First-principles data

With HSE06, we obtain for the oxygen vacancy after F addition in the near-interface region of Al₂O₃ (amorphous) on In₂O₃(001) (bixbyite) (1.2 Å into the a-Al₂O₃ from interface 1) (remark: one site in one model; shallow levels aren't counted) an energetically favoured charge state throughout the energy gap of In₂O₃ in the bixbyite structure of 1 e.